Simulation summary

crystal & symmetry & system & theory & remark & highest phonon wavenumber at q = 0 (without LO–TO splitting) [cm^-1] \\
\hline
SnWMoSe6 & Cm & - & r2SCAN+rVV10 & without LO-TO splitting & 314 \\
monoclinic SnV2O6 (tin vanadium oxide) & C2/c & same cell size and shape as SnNb2O6 & PET-OMAD-S (machine-learned potential) & without LO-TO splitting & 864 \\
TiTa2NbC4 & P4/mmm & - & PBEsol & without LO-TO splitting & 690 \\
Sr2ZrSnO6 & C2/m & - & rigid-ion Morse (force field) & without LO-TO splitting & 899 \\